r2SCAN gives the Ti4NiC2 (011) surface (space group Cmcm) (spin-unpolarized) a specific surface energy of 2.50 J m-2.

r2SCAN gives the Ba11Mg8Bi14 (100) surface (space group C2/m) a specific surface energy of 0.38 J m-2.

r2SCAN gives the YRh2B2C (110) surface (space group I4/mmm) a specific surface energy of 1.81 J m-2.

r2SCAN+rVV10 predicts that the (103) surface of ThRu2Ge2 (space group I4/mmm) has a specific surface energy of 1.81 J m-2.

r2SCAN+rVV10 predicts that the (103) surface of Th4AlGe (space group I422) has a specific surface energy of 1.59 J m-2.

r2SCAN+rVV10 gives the Bi3OTe3 (10-12) surface (space group P63/m) a specific surface energy of 0.36 J m-2.

r2SCAN predicts that the ZnInAlTe4 (100) surface (space group I-4) has a specific surface energy of 0.39 J m-2.

r2SCAN predicts that the Aurivillius-phase barium bismuth niobate (103) surface (remark: perhaps lowered by a distortion) has a specific surface energy of 0.79 J m-2.

r2SCAN predicts that the low-pressure magnesium boron nitride (10-10) surface has a specific surface energy of 1.09 J m-2.

r2SCAN+rVV10 predicts that the Ag2HgSnTe2Se2 (100) surface (space group C2) has a specific surface energy of 0.38 J m-2.

r2SCAN predicts that the orthorhombic MnCoSi (101) surface (space group Pnma) has a specific surface energy of 1.88 J m-2.

r2SCAN predicts that the Ca2ScSbO6 (11-3) surface (space group P21/c) has a specific surface energy of 1.49 J m-2.

r2SCAN predicts that the Ti3Al2 (11-20) surface (space group R-3m) has a specific surface energy of 1.94 J m-2.

r2SCAN+rVV10 predicts that the Cd2TeS (100) surface (space group P-4m2) has a specific surface energy of 0.42 J m-2.

r2SCAN predicts that the (010) surface of Zr2Se2S (space group C2/m) has a specific surface energy of 0.53 J m-2.

r2SCAN gives the (011) surface of CaBiTaO5 (space group P21/c) a specific surface energy of 0.77 J m-2.

r2SCAN+U predicts that the NaTl2MoF6 (111) surface (space group Fm-3m) has a specific surface energy of 0.41 J m-2.

r2SCAN gives the RhBO3 (10-14) surface (space group R-3c) a specific surface energy of 1.40 J m-2.

r2SCAN+rVV10 predicts that the Cd4BeSe5 (210) surface (space group I-4) has a specific surface energy of 0.50 J m-2.

r2SCAN gives the (111) surface of Cs2InAlF6 (space group Fm-3m) a specific surface energy of 0.17 J m-2.

r2SCAN+rVV10 predicts that the (041) surface of NaAuIn2 (space group Cmcm) has a specific surface energy of 0.76 J m-2.

r2SCAN predicts that the SrCd2In (001) surface (space group Amm2) has a specific surface energy of 0.63 J m-2.

r2SCAN+U+rVV10 predicts that the rhodium(III) bromide (021) surface (space group Pnma) has a specific surface energy of 0.14 J m-2.

r2SCAN+rVV10 gives the orthorhombic beryllium silicon nitride (110) surface (remark: may be polar) a specific surface energy of 2.97 J m-2.